Simulation summary

Within r2SCAN on HSE06 geometries, a substitutional Ga impurity (GaC) in diamond (C) (charge +1, spin 1, about C3v symmetry, nucleus: C with 4 C at 1.53 to 1.54 Å, 2.35 Å from the atom with the most spin, mean of 6 alike) (remark: probably depends on the cell's size; in a test radical the isotropic part was over 25% off the all-electron value) is found to have an isotropic ¹³C hyperfine coupling a of 6.84 MHz and an axial ¹³C hyperfine coupling b (A∥ = a + 2b) of 2.36 MHz. A C vacancy complexed with vanadium at the Si position in 4H-SiC (4H polytype, charge +1, spin 1, on the hexagonal site of C and the hexagonal site of Si, about C3v symmetry, nucleus: C with 3 Si at 1.86 to 1.89 Å and 1 V at 2.01 Å, 2.01 Å from the atom with the most spin, mean of 3 alike) was studied in r2SCAN on HSE06 geometries (remark: in a test radical the isotropic part was over 25% off the all-electron value), where its isotropic ¹³C hyperfine coupling a equals -11.8 MHz and its axial ¹³C hyperfine coupling b (A∥ = a + 2b) equals 0.23 MHz.